Simulation summary

## dehydrated surface of amorphous SiO2 bearing strained, exposed Si centers and 1.4 free OH groups per square nanometer, reaction O-H* + SnCl4 → O-SnCl3* + HCl, cell footprint 1.45 nm², gas pressure set to 10 Pa
transition-state theory on r²SCAN+rVV10 results
remark: this method missed its lab check on sticking probabilities; one patch of a glass that a learned potential made; the slab has a lower form; with estimated vibrations
log10 of the prefactor of the reaction from the adsorbed state in s⁻¹ (250 °C): 13.1
log10 of the rate constant of the reaction from the adsorbed state in s⁻¹ (250 °C): 3.4